First-principles data

Within r2SCAN ΔSCF on r2SCAN+rVV10 geometries, an Al atom (in C2H5Al; bonded to C, and to 2 O of the surface) of the adsorbed product of the step O-H* + O-AlEt2* → (O)2AlEt* + C2H6 (earlier: AlEt3 monomer binds at O-H and loses Et as C2H6) on a-SiO2 with OH coverage of 4.1 nm⁻² (surface coverage 0.69 nm⁻²) (remark: not checked against measurements; one small patch, and a learned potential made the glass; the surface is metastable, as it has a lower form; the product may have lower forms) is found to have an Al 2p3/2 core-electron binding energy shift (ΔCEBE) from Al attached to 3 C in gaseous Al(C2H5)3 of 1.66 eV, an initial-state part of the Al 2p3/2 shift (relative to Al bonded to 3 C in gaseous AlEt3) of 1.88 eV and a final-state (screening) part of the Al 2p3/2 shift (relative to Al bonded to 3 C in gaseous AlEt3) of -0.22 eV.

A surface Al atom (bonded to 3 O, and to Cl of the adsorbate; 0.6 Å above the adsorbate-free surface's top heavy atom; one of 2 alike) beside reacted SiH2Cl2 (split into SiH2 (on O) and 2 × Cl (on Al)) on bare, unpassivated (0001) surface of the α polymorph of Al2O3 (surface coverage 0.73 nm⁻²) was studied in HSE06 ΔSCF on r2SCAN+rVV10 geometries (remark: its lab check passed, but had no case like this; other products may be lower), where its Al 2p3/2 core-level shift with respect to the substrate line equals -0.18 eV.

Within PBEsol ΔSCF on r2SCAN+rVV10 geometries, a surface Al atom (bonded to 6 Ni and 2 Al, and to Cl of the adsorbate; 0.2 Å above the adsorbate-free surface's top heavy atom; one of 4 alike) beside intact adsorbed WCl5 on bare NiAl(110) surface (surface coverage 1.08 nm⁻²) (remark: its lab check passed, but had no case like this) is found to have an Al 2p3/2 core-level shift with respect to the substrate line of 0.25 eV.

Within r2SCAN ΔSCF on r2SCAN+rVV10 geometries, a surface Al atom (bonded to 6 Ru and 2 Al, and to O of the adsorbate; 0.1 Å above the adsorbate-free surface's top heavy atom) beside intact adsorbed Ti(OMe)4 on bare RuAl(110) surface (surface coverage 1.00 nm⁻²) (remark: its lab check passed, but had no case like this) is found to have an Al 2p3/2 core-level shift with respect to the substrate line of 0.63 eV, an initial-state component of the Al 2p3/2 binding energy shift with respect to the substrate line of 0.66 eV and a screening component of the substrate-referenced aluminum 2p3/2 binding-energy shift of -0.03 eV.

A surface Al atom (bonded to 3 N, and to Cl of the adsorbate; 1.7 Å below the adsorbate-free surface's top heavy atom) beside reacted HCl (split into Cl (on Al) and H (on F)) on F/AlN(0001) at θ = 0.75 F per surface Al (surface coverage 1.00 nm⁻²) was studied in PBEsol ΔSCF on r2SCAN+rVV10 geometries (remark: its lab check passed, but had no case like this; the slab has an unscreened polarization field; the slab's own field lowers the top's lines by roughly 0.55 eV against the substrate's; other products may be lower), where its Al 2p3/2 core-level shift with respect to the substrate line equals 0.17 eV.